crystal, case, theory, remark, initial-state chemical shift of the Ga 1s binding energy from its mean in the defect-free film [eV], initial-state Ga 1s core-level binding energy shift relative to the same atom in the defect-free structure [eV]
amorphous form of InGaZnO4, "Ga atom (bonded to 5 O; 3.96 Å from the defect) at interstitial H (charge +1; as a hydroxyl; nearest metals In at 2.5 Å, Ga at 2.6 Å, Ga at 2.7 Å, Zn at 2.7 Å and In at 3.0 Å)", r2SCAN, "not checked against measurements; a learned potential made the glass; without the cell's charged background, about 0.2 eV higher per unit of positive charge; with the core hole its sign may differ", 0.44, 0.03